{"formula": "the reaction BH2OC(CH3)(CHC(CH3)(O))* → acac* + BH2* on Ru(10-11)", "case": "acac: acetylacetonate", "xc": "harmonic transition-state theory on r2SCAN+rVV10//rev-vdW-DF2", "remark": "the same calculation in rev-vdW-DF2 missed its lab check on barriers", "log10 of the forward rate constant in s⁻¹ (200 °C)": 4.4, "log10 of the forward rate constant in s⁻¹ (300 °C)": 5.8, "log10 of the forward rate constant in s⁻¹ (400 °C)": 6.9, "log10 of the backward rate constant in s⁻¹ (300 °C, per site at unit coverages)": 1.0, "log10 of the reaction probability per collision from the gas (300 °C)": 0.0}